Computed values

(100)-oriented ZrPdAs2 surface (P4/nmm), 3.9 Å film; r2SCAN; average distance from each atom to its closest neighbor 2.566 Å; distance between the top and bottom atomic planes of the slab 2.603 Å; shortest nearest-neighbor distance 2.512 Å
Sn4NbS6Se4 (P3m1), Bi-for-Se substitution (site 3 of 4), 1 in 12; rev-vdW-DF2 (remark: doubtful: it includes the strain energy of another functional's geometry); substitutional energy 0.4 eV